Calculated properties

initially bare monoclinic HfO2(-111), then modified (O replaced by 2 F: 5.3 per nm²), recoil ejection of HfF from the surface, kick along the outward normal to the group HfF as a whole, which has 3 Hf-O and 4 Hf-F bonds to the surface and whose Hf lies 1.86 Å below the highest atom, 1.31 nm² cell at 0 K, one trajectory after a recoil of 20.54 eV / r2SCAN molecular dynamics (remark: may be off, as the trajectory didn't conserve energy well) / greatest force pulling the HfF back 7.80 eV/Å / rise of the HfF at the greatest force 1.96 Å / angle of its flight from the normal (as the HfF3O comes clear) 23 degrees / kinetic energy of its lateral motion (as the HfF3O comes clear) 0.61 eV / kinetic energy of its rotation and vibration (as the HfF3O comes clear) 1.69 eV / kinetic energy of the slab (as the HfF3O comes clear) 2.24 eV